Simulation summary

PBE run on HfSnSi2O8 in I-4m2, -2.4% biaxial strain in the (001) plane finished: atomic volume = 10.7 A^3/atom